{"formula": "ferroelectric t-PbZr0.5Ti0.5O3(001) (space group P4mm) between O-terminated IrO2(101) electrodes in short circuit", "case": "11 cation planes thick, ending in PbO, ordered alloy, rutile IrO2 strained to fit the film, single domain, planes counted from the interface that the polarization points away from", "xc": "r²SCAN+rVV10", "remark": "not checked against measurements; the electrode is strained by up to 5.9%; an interface reacted", "cation–anion polar displacement along the film normal in cation plane 1 [Å]": 0.57, "cation–anion polar displacement along the film normal in cation plane 2 [Å]": 0.32, "cation–anion polar displacement along the film normal in cation plane 3 [Å]": 0.46, "cation–anion polar displacement along the film normal in cation plane 4 [Å]": 0.34, "cation–anion polar displacement along the film normal in cation plane 5 [Å]": 0.45, "cation–anion polar displacement along the film normal in cation plane 6 [Å]": 0.34}
{"formula": "short-circuited Al(111)/wurtzite AlN(0001)/Al(111) capacitor", "case": "8 cation planes thick, fcc Al strained to fit the film, abrupt single-domain model, polarized from bottom to top, with one N vacancy in the layer of cation plane 3 from the bottom, one per 58 Å², neutral cell, planes counted from the interface that the polarization points away from", "xc": "r²SCAN+rVV10", "remark": "not checked against measurements; an electrode reconstructed", "cation–anion polar displacement along the film normal in cation plane 1 [Å]": 0.51, "cation–anion polar displacement along the film normal in cation plane 2 [Å]": 0.50, "cation–anion polar displacement along the film normal in cation plane 3 [Å]": 0.59, "cation–anion polar displacement along the film normal in cation plane 4 [Å]": 0.60, "cation–anion polar displacement along the film normal in cation plane 5 [Å]": 0.61, "cation–anion polar displacement along the film normal in cation plane 6 [Å]": 0.61}
{"formula": "wurtzite ZnO(0001) capacitor with shorted WSi2(110) electrodes", "case": "8 cation planes thick, tetragonal WSi2 strained to fit the film, abrupt single-domain model, planes counted from the interface that the polarization points away from", "xc": "r²SCAN+rVV10", "remark": "not checked against measurements; the electrode is strained by up to 5.8%", "cation–anion polar displacement along the film normal in cation plane 1 [Å]": 0.66, "cation–anion polar displacement along the film normal in cation plane 2 [Å]": 0.66, "cation–anion polar displacement along the film normal in cation plane 3 [Å]": 0.65, "cation–anion polar displacement along the film normal in cation plane 4 [Å]": 0.65, "cation–anion polar displacement along the film normal in cation plane 5 [Å]": 0.65, "cation–anion polar displacement along the film normal in cation plane 6 [Å]": 0.65}